DFT results

AuFeClBr3 in #1 by r2SCAN+D3(BJ) -> energy of formation -0.69 eV per atom
IrPtCu3Al5 in P4mm by DFT-PBEsol -> energy of formation -0.48 eV per atom
ordered Cd0.6Zn0.4S0.2Te0.8 in #8 by DFT-HSE06 -> energy of formation -0.63 eV per atom
Sc3Sn in #221 by DFT-r2SCAN -> energy of formation -0.45 eV per atom